monoclinic Ag$_4$CuNiIr [Cm] by vdW-DF-C09 -> density of states within about 0.4 eV of the Fermi level 0.789 states/eV per atom
tetragonal AlNiHf$_4$ [I422] by PBEsol -> density of states within about 0.4 eV of the Fermi level 1.109 states/eV per atom